First-principles data

SG4 gives CaRh6As4 (P-6m2) a density of states within about 0.4 eV of the Fermi level of 0.478 states/eV per atom.
PBEsol+DMFT predicts that La2MnPt3As4 (P-4m2) (remark: not the ground state) has a largest lasting moment of a d shell in the paramagnet of 3.547 μB and a largest instantaneous moment of a d shell of 3.686 μB.
GGA-PBEsol predicts that Zr3Pd2Al (P4/mmm) (remark: without LO-TO splitting) has a top optical phonon of 297 cm⁻¹.
GW (G₀W₀@r²SCAN) gives wurtz-stannite Cu2CdSnS4 (remark: doubtful: the result may have an error that comes from the set-up or the analysis) a calculated widest gap near the Fermi level of 0.363 eV. As measured, Cu2CdSnS4 (tetragonal, I-42m) has a band gap of 1.4 eV.
LDA gives a two-dimensional structure of CuB2C8N8 an electron affinity of 8.10 eV.
r²SCAN gives a neutral Te-on-Se antisite (3-fold site) in Ge8SSe2Te5 (Pm) (32-atom cell) a calculated widest gap near the Fermi level of 0.519 eV and a calculated gap between filled and empty levels of 0.519 eV.
GGA-PBEsol predicts that a (110)-oriented surface of RhAuCu2 (P4/mmm) (t_film = 5.8 Å) has a density of states within about 0.2 eV of the Fermi level of 1.208 states/eV per atom.
r²SCAN predicts that a (001)-oriented slab of NiHfAs2 (slab thickness of about 13 Å, indexed in the ordered cell, As atoms nearest the surface replaced with P) has a density of states within about 0.2 eV of the Fermi level of 0.443 states/eV per atom.
HSE predicts that the (11-20) surface of In2Al3P3Sb2 (R3m) (4.2 Å film) has an electron affinity of 3.49 eV.
r²SCAN-L gives a neutral vacant Al site (next to 6 Al, 2 Pt, 2 Rh and 4 Ru) in RuRhPtAl3 (Amm2) (supercell size: 24 atoms) a density of states within about 0.4 eV of the Fermi level of 0.260 states/eV per atom.
optB88-vdW predicts that a (10-10)-oriented surface of Ca6PdBi2 (P-62m) (t_film = 14.5 Å) has a work function of 3.06 eV.
HSE06@PBE gives a two-dimensional structure of BiSb3SeTe5 (Cm) (2 layers thick) a calculated smallest direct gap of 0.742 eV.